DFT results

Compound  System  Functional  Remark  Bader charge of the attacked Y [e]  Bader charge of the leaving O [e]
amorphous Y2O3  reaction Y-O + H2 → Y-H + H-O of one molecule with one Y-O bond, at one 2.32 Å bond picked for a low transition state, with the attacked Y bonded to 6 O, and the leaving O to 3 Y at angles of 96° and 131° to the bond, before the molecule comes  r2SCAN+rVV10  a learned potential made the glass  2.19  -1.45